First-principles data

In₄P₃Sb [Pmm2] by PET-OMat-S (machine-learned potential) → bulk modulus 50 GPa
Ba₄PoTe₃ [Pm3̄m], +2.4% biaxial strain in (001), no Poisson relaxation by DFT-r2SCAN → average nearest-neighbour interatomic distance 3.549 Å, d_min(Ba–first shell) 3.549 Å, maximum distance from Ba to its first-shell neighbors 3.634 Å
Zn3Mg2STe4 [R3m] by AK13 → computed Eg 1.53 eV
NbV3Pt6Zn2 [I4mm] by DFT-PBEsol → formation enthalpy -0.60 eV/atom
NaAlTe₂ [P3̄m1] by BEEF-vdW → average volume per atom 27.8 Å³/atom
CaBr2Cl2 [P-1] by PBE0 → computed Eg 4.31 eV
BaCd₂S₃ [Immm], lattice fixed to that of BaSr₂S₃ by PET-OMat-S (machine-learned potential) (remark: without LO-TO splitting) → highest-frequency Γ mode without LO–TO splitting 214 cm⁻¹
Li₂LaGaO₄ [I4̄2m], lattice fixed to that of Li₂LaAlO₄ by r2SCAN+D3(BJ)-ATM → computed minimum direct energy gap 5.131 eV
MgCo₅ [P6̄2m], lattice fixed to that of MgRh₅ by DFT-r2SCAN (remark: doubtful: a control may not isolate what it is meant to, or may not be quite as described) → lowest zone-center optical phonon frequency (negative if imaginary) -335.9 cm⁻¹
Ca₂Mg₂Se₃S [Amm2] by DFT-r2SCAN → computed Eg 3.11 eV
HfRuIrAl [F-43m], +2% uniaxial strain along [111] by DFT-PBEsol → average volume per atom 15.2 Å³/atom
Zr2Cd [I4/mmm] by BLYP → density of states within about 0.2 eV of the Fermi energy 0.902 states/eV per atom, average Fermi velocity 3.261 10⁵ m/s
Y₂ZrO₃ [I4/mmm] by DFT-HSE06 → C44 13.55 GPa, Poisson's ratio (Voigt–Reuss–Hill average) 0.371, aggregate compressional wave velocity VP 5.810 km s⁻¹, S-wave velocity of the polycrystalline material 2.631 km s⁻¹, Debye temperature derived from elastic moduli 374.3 K
MoCuAl₄ [I4/mmm], lattice fixed to that of TiCuAl₄ by DFT-r2SCAN → ρ(300 K) 12.0 uOhm cm
Cs₂RbAgF₄ [Immm] by DFT-r2SCAN → average electronic part of the relative permittivity 2.437, long-wavelength index of refraction (isotropic average) 1.561
CsAgCdTe2 [I-4m2] by DFT-r2SCAN → lowest zone-center optical phonon frequency (negative if imaginary) 25.38 cm⁻¹, average electronic part of the relative permittivity 6.232, long-wavelength index of refraction (isotropic average) 2.496